Simulation summary

freestanding (001)-oriented HfO<sub>2</sub> thin film 3 cation layers thick, cut from the ferroelectric orthorhombic Pca2_1 phase, polarization along c, per 26 Å² cell: 2 H<sub>2</sub>O on each side, 1 H⁺ removed from the positive side and added to the negative side by r2SCAN on r2SCAN+rVV10 geometries (remark: not checked against measurements) => specific surface energy (mean of both faces, relative to the crystal and free H2O at 0 K) -0.22 J/m², E − E<sub>ref</sub> (ref.: bulk monoclinic P21/c with isolated H<sub>2</sub>O at 0 K) -59.7 meV per cation, parent bulk phase energy with the monoclinic (P21/c) bulk set to zero 61.7 meV per cation, ΔE per cell for H<sub>2</sub>O uptake by the bare film (ΔE < 0 is favorable) -8.701 eV
T-phase (P42/nmc) Hf<sub>0.5</sub>Zr<sub>0.5</sub>O<sub>2</sub> (110) film with 6 layers of metal ions and vacuum on both sides, 2 H<sub>2</sub>O adsorbed on each side of the slab per 26 Å² cell, Hf and Zr on alternating planes, indexed to a 3.6 × 3.6 × 5.2 Å bulk cell by r2SCAN+rVV10 (remark: this method missed its lab check; it may have no barrier to the lower form; only metastable) => specific surface energy (mean of both faces, relative to the crystal and free H2O at 0 K) -0.24 J/m², E<sub>ads</sub> per H<sub>2</sub>O on the clean slab (negative if exothermic) -1.990 eV